Calculated properties

CsRbTe (cesium rubidium telluride) in P4/nmm / DFT-r2SCAN / a: 6.186 Å / lattice parameter c: 8.767 Å / density: 3.425 g/cc / mean distance to the closest neighbouring atom: 3.769 Å / min. NN distance for Rb: 3.722 Å
GaB2N2As in P3m1 / LAK (remark: doubtful: it includes the strain energy of another functional's geometry) / formation energy from the elements: -0.07 eV per atom
TiNbZn6 in P4/mmm / TPSS / formation energy from the elements: -0.19 eV per atom
Pb3SnSe2S2 in C2/m / PET-OMat-S (machine-learned potential) / vt (polycrystal): 1.833 km s⁻¹ / Debye temperature derived from elastic moduli: 200.5 K
intermetallic Ni4Au in C2/m / DFT-PBEsol (remark: doubtful: it relaxed to a cell whose proportions differ from the given one's by over 8%) / formation energy from the elements: 0.17 eV per atom
ScAuAg in P4/mmm / DFT (LDA) / volume per atom: 17.3 Å^3/atom
intermetallic TiV2Mo in Fm-3m / BEEF-vdW / volume per atom: 14.8 Å^3/atom
Ca2Ni3Au in R-3m / DFT-r2SCAN / density: 7.611 g/cc / mean distance to the closest neighbouring atom: 2.724 Å / a: 5.131 Å / lattice parameter c: 13.01 Å / average distance from the Ni site to its 6 nearest neighbors: 2.586 Å
Cu3Al in Pmm2 / DFT-r2SCAN / ρ(300 K): 4.5 micro-ohm cm
wurtzite CdSe in P63mc, uniaxial strain ∥ [11-20]: -1.5% / DFT-HSE06 / calculated band gap: 1.52 eV [expt.: unstrained CdSe (wurtzite, P63mc): band gap 1.73 eV (at Γ)]
Pb4SSe2Te in P4/mmm, biaxial ε∥ = +0.5%, (001) plane / GFN1-xTB (tight binding) / ΔE vs. the undeformed cell: 1.122 meV per atom / ⟨σ∥⟩ (tension positive): 1.446 GPa
LaRhSiN in P4/nmm / DFT-HSE06 / density of states within about 0.2 eV of the Fermi energy: 0.257 states/eV per atom / G_Hill: 84.19 GPa / aggregate Young's modulus Y (VRH): 215.3 GPa / C11: 236.9 GPa / C12: 106.7 GPa / C13: 114.4 GPa